[DFT-LDA] Al2CaC2 [No. 164] (remark: doubtful: it includes the strain energy of another functional's geometry): enthalpy of formation = -0.3 eV/atom
[MS2] YCd2 [No. 227], at the lattice parameters of Mg2Y: calculated energy gap = 0.0 eV
[GLLB-SC] Tl2TiBr6 [C2/m]: calculated E_g (direct) = 2.742 eV
[DFT (PBEsol)] Mo3TiCN [No. 44] (remark: without LO-TO splitting): highest optical phonon frequency at Γ = 693 cm-1
[r2SCAN+D3(BJ)] AgNCO [No. 63] (remark: without LO-TO splitting): highest optical phonon frequency at Γ = 2219 cm-1
[DFT (PBEsol)] Zn3MgCd2S6 [No. 1]: static k value = 9
[rSCAN] AlYAs2 [No. 156]: calculated E_g (direct) = 1.730 eV
[PBEsol+D3(BJ)] In3MgBa [No. 119], +1% biaxial strain parallel to (001): calculated energy gap = 0.0 eV
[vdW-DF3-opt1] RbBC [No. 194]: enthalpy of formation = 0.3 eV/atom
[PBEsol+DMFT] Ti2YN3 [No. 139]: maximum long-time d-shell magnetic moment in the paramagnetic phase = 0.130 μ_B, max. d-shell μ_inst = 1.417 μ_B, quasiparticle mass renormalization = 1.214
[optB88-vdW] Zr3CuAu2Ga3Sn3 [P-1] (remark: doubtful: it includes the strain energy of another functional's geometry): ΔH_mix relative to ZrAuGaSn (Pmmm) and ZrCuGaSn (Pmmm) = 3.086 meV per atom
[DFT (PBEsol)] In2Ga2As3Sb [P3m1], +1.6% uniaxial strain along [1-100]: lowest zone-center optical phonon frequency (negative if imaginary) = 27.74 cm-1
[r2SCAN meta-GGA] Mg6NPBi2 [No. 225]: calculated energy gap = 0.9 eV
[PET-OMat-S (machine-learned potential)] GaZn3Sr [No. 107]: modulus of rigidity (Hill average) = 19.24 GPa, isotropic Young's modulus in the Voigt–Reuss–Hill (VRH) scheme = 50.62 GPa, C11 = 78.57 GPa, C12 = 13.67 GPa, C13 = 42.19 GPa, C33 = 59.96 GPa
[r2SCAN meta-GGA] Y4ScAl5 [P4/mmm]: a-axis length = 3.545 angstrom, lattice parameter c = 17.92 angstrom, calculated density = 3.947 g/cc, mean nearest-neighbor separation = 3.059 angstrom
[PET-MAD-S 1.6 (machine-learned potential)] SiC [No. 44]: lowest zone-center optical phonon frequency (negative if imaginary) = 333.3 cm-1, isotropic average of the lattice thermal conductivity tensor at 300 K = 227.2 W m⁻¹ K⁻¹, direction-averaged lattice contribution to the thermal conductivity at 300 K with every element isotopically pure = 242.6 W m⁻¹ K⁻¹ [expt.: SiC (phase not stated): thermal conductivity 4.9 W/(cm K) (approximate)]
[SCAN+rVV10] MgK2RbCsAs2 [No. 160]: effective mass of electrons = 0.24 m₀
[r2SCAN meta-GGA] ZnMg2C3N6 [No. 12]: cell volume per atom = 11 Å³ per atom
[r2SCAN-L] Zn4WTi [No. 216]: mean density of states in a window of roughly ±0.2 eV centred on E_F = 0.462 states/eV per atom
[HSE06 hybrid DFT] orthorhombic GeSe, ε = +1% along [010], all other strain components zero: calculated energy gap = 1.5 eV [expt.: unstrained GeSe (orthorhombic, Pnma): band gap 1.16 eV]
[DFT (PBEsol)] Li2SiN2 [No. 139], at the lattice parameters of Li2CN2: effective mass of electrons = 0.29 m₀
[HSE06 hybrid DFT] Al2InP3 [No. 44]: calculated E_g (direct) = 2.351 eV
[DFT (PBEsol)] Zr6C5 [No. 12]: Θ_D (elastic) = 648.6 K
[PET-OMat-S (machine-learned potential)] Sc2Ni3Rh3B4 [Cmmm]: Θ_D (elastic) = 565.1 K